First-principles data

formula; symmetry; theory; result
YIrCu4; F-43m; r2SCAN; "mean Bader charge on yttrium atoms 1.70 e; mean Bader charge on iridium atoms -1.10 e; mean Bader charge on copper atoms -0.15 e"
CdZn3Se4; Amm2; r2SCAN+rVV10; "mean Bader charge on cadmium atoms 0.78 e; mean Bader charge on zinc atoms 0.84 e; mean Bader charge on selenium atoms -0.82 e"
Sn₃VLa; P6₃/mmc, #194; r2SCAN; "mean Bader charge on lanthanum atoms 1.46 e; mean Bader charge on vanadium atoms 0.71 e; mean Bader charge on tin atoms -0.72 e"
LaVO2(IO3)4·H2O; P21; r2SCAN; "mean Bader charge on lanthanum atoms 2.35 e; mean Bader charge on vanadium atoms 2.29 e; mean Bader charge on hydrogen atoms 0.63 e; mean Bader charge on iodine atoms 2.72 e; mean Bader charge on oxygen atoms -1.12 e"
Ni₄B₂S₆O₂₅; P-3, #147; r2SCAN+U; "mean Bader charge on nickel atoms 1.48 e; mean Bader charge on boron atoms 2.47 e; mean Bader charge on sulfur atoms 4.12 e; mean Bader charge on oxygen atoms -1.42 e"
Ag₄SrSb₂; R-3m, #166; r2SCAN; "mean Bader charge on strontium atoms 1.42 e; mean Bader charge on silver atoms -0.04 e; mean Bader charge on antimony atoms -0.64 e"
Ca₂Cs₃At₂Cl₅; I4/mmm, #139; r2SCAN+rVV10; "mean Bader charge on cesium atoms 0.84 e; mean Bader charge on calcium atoms 1.58 e; mean Bader charge on astatine atoms -0.76 e; mean Bader charge on chlorine atoms -0.83 e"
La2Zn7Ga; P-4m2; r2SCAN; "mean Bader charge on lanthanum atoms 1.50 e; mean Bader charge on zinc atoms -0.38 e; mean Bader charge on gallium atoms -0.38 e"